First-principles data

With r2SCAN meta-GGA, we obtain for the (001) facet of TiPd$_{8}$ (I4/mmm) (3.9 Å film) a work function Φ of 4.87 eV. With r2SCAN meta-GGA, we obtain for the (110) surface of Ti3TaRu2 (P4/mmm) (4.3 Å film) a surface energy of 2.39 J/m2.